Task: estimate the r2SCAN result for orthorhombic Ag1 As1 Cu2 S4 (No. 31).
Answer: highest Γ-point phonon frequency of the simulation cell 365.6 cm^-1

Q: What does PET-OMAD-S (machine-learned potential) give for Mg3Ge2CN6 (C2/m)?
A: The highest Γ-point phonon frequency of the simulation cell is 1979 cm^-1.

Q: What does r2SCAN give for Y4In2O9 (Cm)?
A: The highest Γ-point phonon frequency of the simulation cell is 627.3 cm^-1.

Task: estimate the HSE06 result for tetragonal Ag1 Ga2 Na1 Te4 (No. 82).
Answer: highest Γ-point phonon frequency of the simulation cell 207.3 cm^-1

Q: What does r2SCAN give for cubic ordered Sn0.75Ge0.25Te (No. 221)?
A: The highest Γ-point phonon frequency of the simulation cell is 84.84 cm^-1.

Task: estimate the r2SCAN result for monoclinic Cl4 F2 Na2 Sn1 (No. 12).
Answer: highest Γ-point phonon frequency of the simulation cell 478.2 cm^-1

Task: estimate the r2SCAN result for monoclinic In2 S1 Te2 (No. 9).
Answer: highest Γ-point phonon frequency of the simulation cell 334.1 cm^-1

Q: What does MACE-MPA-0 (machine-learned potential) give for YZrP (Fmmm)?
A: The highest Γ-point phonon frequency of the simulation cell is 255.4 cm^-1.

Q: What does r2SCAN give for PbCdSn2Te3Se (Pmmm)?
A: The highest Γ-point phonon frequency of the simulation cell is 118.9 cm^-1.

Q: What does r2SCAN+D3(BJ) give for monoclinic Ga2 Te3 (No. 12)?
A: The highest Γ-point phonon frequency of the simulation cell is 252.4 cm^-1.

Task: estimate the HSE06+D3 result for rhombohedral ordered Zr0.75Ti0.25F2 (No. 160).
Answer: highest Γ-point phonon frequency of the simulation cell 496.6 cm^-1 and ΔH_mix relative to TiF2 (R3m) and ZrF2 (R3m) 13.09 meV atom⁻¹

Q: What does r2SCAN give for orthorhombic Pb1 S1 Se3 Sn3 (No. 38)?
A: The highest Γ-point phonon frequency of the simulation cell is 189.2 cm^-1.

Task: estimate the HSE06 result for monoclinic Hg1 Mg1 S2 Se1 Zn1 (No. 6).
Answer: highest Γ-point phonon frequency of the simulation cell 342.1 cm^-1 and ΔH_mix relative to HgZn2S2Se (R3m) and HgMg2S2Se (R3m) 4.017 meV atom⁻¹

Q: What does r2SCAN give for orthorhombic Br3 Cs2 F3 K1 Mo1 (No. 42)?
A: The highest Γ-point phonon frequency of the simulation cell is 469.9 cm^-1.

Task: estimate the HSE06 result for tetragonal As1 Br5 Cl1 Cs2 Na1 (No. 107).
Answer: highest Γ-point phonon frequency of the simulation cell 204.5 cm^-1 and ΔH_mix relative to Cs2NaAsBr6 (Fm-3m) and Cs2NaAsCl6 (Fm-3m) 2.051 meV atom⁻¹

Q: What does HSE06 give for orthorhombic As1 In3 P2 (No. 21)?
A: The highest Γ-point phonon frequency of the simulation cell is 327.9 cm^-1.

Task: estimate the r2SCAN result for monoclinic Be1 S1 Te1 Zn1 (No. 8).
Answer: highest Γ-point phonon frequency of the simulation cell 526.3 cm^-1 and ΔH_mix relative to BeZnS2 (Cm) and BeZnTe2 (Cm) 65.66 meV atom⁻¹

Task: estimate the MACE-MPA-0+D3(BJ) (machine-learned potential) result for rhombohedral C1 O3 Sb1 (No. 166).
Answer: highest Γ-point phonon frequency of the simulation cell 1440 cm^-1

Task: estimate the r2SCAN result for OsAlCl6 (R-3m) (remark: not the ground state; doubtful: the run may have ended in a false, metastable or unconverged electronic or spin state).
Answer: highest Γ-point phonon frequency of the simulation cell 433.8 cm^-1

Q: What does r2SCAN+D3(BJ)-ATM give for cubic Br1 Ca2 F3 (No. 224)?
A: The highest Γ-point phonon frequency of the simulation cell is 383.0 cm^-1.

Q: What does r2SCAN+D3(BJ) give for cubic Ge3 N4 (No. 220)?
A: The highest Γ-point phonon frequency of the simulation cell is 865.3 cm^-1.

Q: What does PBEsol give for tetragonal Al2 Mg1 S4 (No. 111)?
A: The highest Γ-point phonon frequency of the simulation cell is 485.1 cm^-1.

Task: estimate the HSE06 result for tetragonal Ag1 Rb1 Se1 (No. 129).
Answer: highest Γ-point phonon frequency of the simulation cell 135.8 cm^-1

Q: What does PET-OMAD-S (machine-learned potential) give for PbSe (F-43m)?
A: The highest Γ-point phonon frequency of the simulation cell is 129.1 cm^-1.